First-principles data

[DFT-r2SCAN] triclinic MgZnAl₄O₈ [P1, No. 1], Sn_{Al} (site 4 of 4), 1/8 substitution (remark: doubtful: it includes the strain energy of another functional's geometry): substitution energy = 5.2 eV
[MACE-MPA-0 (machine-learned potential)] rhombohedral LaSc₂RuO₆ [R3, No. 146], N_{O} (3-fold site), 1/24 substitution: substitution energy = 3.4 eV
[MACE-MPA-0 (machine-learned potential)] Ru4GeSi3 [R3], Co substituting for Ru (next to 1 Ge, 6 Ru and 6 Si), 1 in 16: substitution energy = 0.3 eV
[MACE-MPA-0 (machine-learned potential)] monoclinic Ga₄Al₄P₅As₃ [Cm, No. 8], Sn_{P} (site 2 of 5), 1/10 substitution: substitution energy = 1.8 eV